formula & space group & method & formation enthalpy [eV per atom] \\
\hline
La2RhAl7 & P-4m2 & DFT (r2SCAN) & -0.55 \\
MgZr$_{3}$O & Cmcm & DFT (r2SCAN) & -1.13 \\